Calculated properties

Calculations on Cu3Co (No. 65) with PET-OMat-S (machine-learned potential) yield a minimum optical phonon frequency ω_min at the Γ point (imaginary modes negative) of 117.8 cm-1. With r²SCAN+rVV10, we obtain for palladium diselenide (No. 164) (on the lattice of PdTe2) a density of states N(E) averaged over approximately EF ± 0.2 eV of 0.410 states/eV per atom and an average band velocity magnitude at EF of 3.906 10⁵ m/s.